Computed values

Calculations on monoclinic Ba₂MnB₂O₆ (C2/m, No. 12) (spin-paired calculation) with r2SCAN yield an energy relative to the FM-initialized state of 3425 meV per Mn atom.

With r2SCAN, we obtain for triclinic ZnCdMnNbO₆ (P1, No. 1) (spin-paired calculation) an energy relative to the FM-initialized state of 2219 meV per Mn atom.